r²SCAN+SOC predicts that a neutral C interstitial in Ba2PtCuSb2 (P-6m2) (24-atom cell, from the pure elements) (remark: doubtful: it includes the strain energy of another functional's geometry) has a formation energy of 3.1 eV.
PBEsol predicts that a neutral Li vacancy (site 1 of 3) in Li5NbO5 (C2/c) (44-atom cell, from the pure elements) has a formation energy of 4.6 eV.
r2SCAN gives the V_Nb⁰ defect in rhombohedral NbTaC2 (R3m) (28-atom cell, from the pure elements) a formation energy of 6.1 eV.
PBEsol gives the Te_Bi⁰ defect (8-fold site) in monoclinic BiTeO4 (Cc) (24-atom cell, from the pure elements) a formation energy of 2.4 eV.
r²SCAN+SOC predicts that a neutral H interstitial in Ta6CoSn2 (P31m) (27-atom cell, from the pure elements) (remark: doubtful: it includes the strain energy of another functional's geometry) has a formation energy of 0.0 eV.
PET-OMat-S (machine-learned potential) predicts that a neutral Sn-on-Ge antisite in Si4GeSn3 (R3) (32-atom cell, from the pure elements) has a formation energy of -0.1 eV.
BEEF-vdW gives a neutral Al-on-Ru antisite (site 2 of 3) in Ti2Ru3Ir3Al4 (Imm2) (24-atom cell, from the pure elements) a formation energy of 1.5 eV.
PBEsol predicts that the V_Ca⁰ defect in tetragonal In5MnCa (P4/mmm) (28-atom cell, from the pure elements) has a formation energy of 2.1 eV.
PBEsol predicts that the V_Sc⁰ defect (next to 7 Ag, 1 Bi and 6 Sc) in orthorhombic BiAg5Sc6 (Immm) (24-atom cell, from the pure elements) (remark: doubtful: it relaxed to a cell whose proportions differ from the given one's by over 8%) has a formation energy of 1.5 eV.
PBEsol predicts that the V_Ti⁰ defect in tetragonal TiSi4C5 (I-4) (40-atom cell, from the pure elements) (remark: doubtful) has a formation energy of 7.1 eV.
SevenNet-0 (machine-learned potential) gives the V_Pd⁰ defect (site 2 of 5) in tetragonal Pd14MnW (P4/mmm) (32-atom cell, from the pure elements) a formation energy of 1.1 eV.
PBEsol predicts that the V_Ba⁰ defect (site 2 of 2) in triclinic Ba2Se3S (P1) (36-atom cell, from the pure elements) has a formation energy of 6.1 eV.
HSE06 gives a neutral S-on-Se antisite (site 2 of 2) in Zn8S4Se3Te (Pmm2) (32-atom cell, from the pure elements) (remark: doubtful: it includes the strain energy of another functional's geometry) a formation energy of -0.2 eV.
PBEsol gives a neutral Te vacancy (site 1 of 2) in Cd5S2Te3 (Imm2) (30-atom cell, from the pure elements) a formation energy of 2.3 eV.
SCAN+rVV10 gives neutral antisite vanadium on the Nb sublattice (site 3 of 3) in trigonal V2Nb3C2N3 (P3m1) (40-atom cell, from the pure elements) (remark: doubtful: it includes the strain energy of another functional's geometry) a formation energy of 0.3 eV.
r2SCAN predicts that the As_P⁰ defect (next to 3 Al and 1 In) in monoclinic Al4In4P3As5 (Cm) (32-atom cell, from the pure elements) has a formation energy of 0.1 eV.
HSE06 gives a neutral H interstitial in ZnAl4O7 (C2/c) (48-atom cell, from the pure elements) (remark: doubtful: it includes the strain energy of another functional's geometry) a formation energy of 3.0 eV.
HSE06 predicts that the V_Mg⁰ defect in monoclinic Ag2Pt5Mg (C2/m) (32-atom cell, from the pure elements) (remark: doubtful: it includes the strain energy of another functional's geometry) has a formation energy of 3.4 eV.
PET-MAD-S 1.6 (machine-learned potential) gives the V_Te⁰ defect (next to 3 Ta) in trigonal TaHfS2Te2 (P3m1) (24-atom cell, from the pure elements) (remark: doubtful: it includes the strain energy of another functional's geometry) a formation energy of 1.5 eV.
LDA gives a neutral At interstitial in AlSeAt (C2/m) (36-atom cell, from the pure elements) (remark: doubtful: it includes the strain energy of another functional's geometry) a formation energy of 1.0 eV.
PBEsol gives the Cl_i⁰ defect in monoclinic Cd3AsCl2Br (Pm) (28-atom cell, from the pure elements) (remark: doubtful) a formation energy of -0.6 eV.
LDA predicts that the V_As⁰ defect (site 2 of 7) in monoclinic Al5In3PAs7 (Pm) (32-atom cell, from the pure elements) (remark: doubtful: it includes the strain energy of another functional's geometry) has a formation energy of 3.4 eV.
r2SCAN gives the V_Nb⁰ defect (next to 4 Nb and 4 Ti) in cubic Nb3Ti (Fm-3m) (32-atom cell, Ti-rich) (remark: doubtful) a formation energy of 2.3 eV.
r²SCAN+rVV10 gives the O_i⁰ defect in tetragonal La4Ca2As3N2 (I4/mmm) (33-atom cell, from the pure elements) a formation energy of -3.3 eV.
PBEsol predicts that the Se_Ag⁰ defect (site 2 of 2) in monoclinic ZrAg2Rb2Se2Te2 (C2) (36-atom cell, from the pure elements) has a formation energy of 1.3 eV.
PBEsol predicts that the V_Si⁰ defect (site 3 of 5) in orthorhombic SnSi5 (Cmc2_1) (36-atom cell, Sn-rich) (remark: doubtful: a label or description may not fit the structure that was computed) has a formation energy of 2.8 eV.
MACE-MPA-0 (machine-learned potential) gives the V_Y⁰ defect (3-fold site) in hexagonal Ga3Y10As3 (P-62m) (32-atom cell, from the pure elements) a formation energy of 2.0 eV.
r2SCAN gives a neutral Si-on-Ge antisite (next to 3 Ge, 2 Si, 2 Ti and 3 V) in Ti3VGe4Si4 (C2) (36-atom cell, from the pure elements) a formation energy of -0.3 eV.
LDA predicts that the V_Y⁰ defect (site 2 of 2) in monoclinic ZrY2CaP4 (P2/m) (32-atom cell, from the pure elements) (remark: doubtful: it includes the strain energy of another functional's geometry) has a formation energy of 7.6 eV.
r2SCAN predicts that the V_Sb⁰ defect in cubic Sn3Sb4 (P-43m) (28-atom cell, Sb-rich) (remark: doubtful: it includes the strain energy of another functional's geometry) has a formation energy of 1.1 eV.
PBEsol predicts that the Sc_Y⁰ defect in orthorhombic Al3Cu2NiScY2 (Amm2) (36-atom cell, from the pure elements) has a formation energy of 0.0 eV.
r2SCAN gives a neutral As-on-P antisite (site 1 of 2) in In3Ga5P2As6 (P1) (32-atom cell, from the pure elements) a formation energy of 0.1 eV.